First-principles data

Calculations on Mg3Ir (space group P6_3/mmc, No. 194) with DFT-r2SCAN yield an Im ε_inter at ħω = 3 eV of 12 and an Im ε_inter at ħω = 5 eV of 4.1.
With r2SCAN+rVV10, we obtain for LaSbOTe2 (space group P4/nmm, No. 129) an Im ε_inter at ħω = 3 eV of 7.5 and an Im ε_inter at ħω = 5 eV of 6.0.
Calculations on Sr3Sn2N2 (space group P2_1/m, No. 11) with r2SCAN+rVV10 yield an Im ε_inter at ħω = 3 eV of 7.3 and an Im ε_inter at ħω = 5 eV of 6.0.
With DFT-r2SCAN, we obtain for NbRu3 (space group I4/mmm) an Im ε_inter at ħω = 3 eV of 24 and an Im ε_inter at ħω = 5 eV of 9.6.
Calculations on TmAuAl (space group Pnma, No. 62) with DFT-r2SCAN yield an Im ε_inter at ħω = 3 eV of 9.3 and an Im ε_inter at ħω = 5 eV of 8.6.
With DFT-r2SCAN, we obtain for CaNi4Sn (space group F-43m, No. 216) an Im ε_inter at ħω = 0.5 eV of 95, an Im ε_inter at ħω = 0.75 eV of 60, an Im ε_inter at ħω = 1 eV of 51, an Im ε_inter at ħω = 1.25 eV of 40, an Im ε_inter at ħω = 1.5 eV of 22 and an Im ε_inter at ħω = 2 eV of 11.
With DFT-r2SCAN, we obtain for SrAg2Zn10 (space group Fmmm, No. 69) an Im ε_inter at ħω = 0.5 eV of 129, an Im ε_inter at ħω = 0.75 eV of 78, an Im ε_inter at ħω = 1 eV of 44, an Im ε_inter at ħω = 1.25 eV of 29, an Im ε_inter at ħω = 1.5 eV of 26 and an Im ε_inter at ħω = 2 eV of 18.
Calculations on FeCo2GaN (space group P4/mmm) with DFT-r2SCAN yield an Im ε_inter at ħω = 3 eV of 12 and an Im ε_inter at ħω = 5 eV of 14.
With DFT-r2SCAN, we obtain for Ag2Zn2Al (space group C2/c, No. 15) an Im ε_inter at ħω = 0.5 eV of 22, an Im ε_inter at ħω = 0.75 eV of 14, an Im ε_inter at ħω = 1 eV of 10, an Im ε_inter at ħω = 1.25 eV of 10, an Im ε_inter at ħω = 1.5 eV of 16 and an Im ε_inter at ħω = 2 eV of 28.
Calculations on NiRuAs (space group F-43m, No. 216) with DFT-r2SCAN yield an Im ε_inter at ħω = 3 eV of 10 and an Im ε_inter at ħω = 5 eV of 8.1.
Calculations on La5Cu4Zn (space group P4/mmm) with DFT-r2SCAN yield an Im ε_inter at ħω = 3 eV of 8.4 and an Im ε_inter at ħω = 5 eV of 7.4.
With DFT-r2SCAN, we obtain for Au8InGa2 (space group C2/m) an Im ε_inter at ħω = 3 eV of 7.9 and an Im ε_inter at ħω = 5 eV of 4.9.
With DFT-r2SCAN, we obtain for Ni2PtSb (space group P4/mmm, No. 123) an Im ε_inter at ħω = 0.5 eV of 34, an Im ε_inter at ħω = 0.75 eV of 27, an Im ε_inter at ħω = 1 eV of 23, an Im ε_inter at ħω = 1.25 eV of 28, an Im ε_inter at ħω = 1.5 eV of 48 and an Im ε_inter at ħω = 2 eV of 26.
With DFT-r2SCAN, we obtain for ZrPd4Zn5 (space group P4/mmm) an Im ε_inter at ħω = 0.5 eV of 95, an Im ε_inter at ħω = 0.75 eV of 54, an Im ε_inter at ħω = 1 eV of 47, an Im ε_inter at ħω = 1.25 eV of 27, an Im ε_inter at ħω = 1.5 eV of 14 and an Im ε_inter at ħω = 2 eV of 9.6.
With DFT-r2SCAN, we obtain for La2Au3Zn4Ge (space group P-4m2, No. 115) an Im ε_inter at ħω = 0.5 eV of 95, an Im ε_inter at ħω = 0.75 eV of 54, an Im ε_inter at ħω = 1 eV of 32, an Im ε_inter at ħω = 1.25 eV of 28, an Im ε_inter at ħω = 1.5 eV of 27 and an Im ε_inter at ħω = 2 eV of 17.
With r2SCAN+rVV10, we obtain for TiSnS4 (space group C2/m, No. 12) an Im ε_inter at ħω = 3 eV of 4.8 and an Im ε_inter at ħω = 5 eV of 5.9.